DFT results

Y-O scission intermediate (Y2O3 model cluster: Y(OH)F(H2O)-OY(OH)2(H2O), etchant: F⁻, solvent: water), 3 further explicit waters, etchant at 1 mol/L, a path on which the metal first binds the new group; at this point: with the bond whole and a new group other than water on the metal; ωB97M-V/SMD//B3LYP-D4; bond order (Wiberg) of the Y–O linkage to the departing fragment: 0.40; q_IAO(central Y): 1.42 e; leaving-oxygen IAO charge: -0.86 e
Y-O scission intermediate (Y2O3 model cluster: Y(OH)2(H2O)-OY(OH)2(H2O), etchant: F⁻, solvent: water), 3 further explicit waters, etchant at 1 mol/L, a path on which the metal first binds the new group; at this point: with the bond whole and a new group other than water on the metal; ωB97M-V/SMD//B3LYP-D4; bond order (Wiberg) of the Y–O linkage to the departing fragment: 0.40; q_IAO(central Y): 1.37 e; leaving-oxygen IAO charge: -0.86 e; Wiberg bond order (WBO) of the new yttrium–fluorine bond: 0.58
third intermediate in the aqueous cleavage of the Y-O bond of YCl2(H2O)-OY(OH)2(H2O) (a cluster model of Y2O3) by H2O2 (keeping its O-O bond), 3 further explicit waters, etchant at 1 mol/L, a path on which the metal first binds the new group; at this point: with the bond whole and a new group other than water on the metal; ωB97M-V/SMD//B3LYP-D4; bond order (Wiberg) of the Y–O linkage to the departing fragment: 0.22; q_IAO(central Y): 1.20 e; leaving-oxygen IAO charge: -0.66 e
the second transition state in the aqueous cleavage of the Y-O bond of YCl2(H2O)-OY(OH)2(H2O) (a cluster model of Y2O3) by HF, 3 further explicit waters, etchant at 1 mol/L, a path on which the metal first binds the new group; at this point: 2 H transfers; ωB97M-V/SMD//B3LYP-D4; bond order (Wiberg) of the Y–O linkage to the departing fragment: 0.24; q_IAO(central Y): 1.26 e; leaving-oxygen IAO charge: -0.68 e